EAM (force field) gives the monoclinic Co1 Cu5 Ni4(100) surface [C2/m, No. 12] (6.2 Å thick) a surface energy γ of 1.86 J/m2.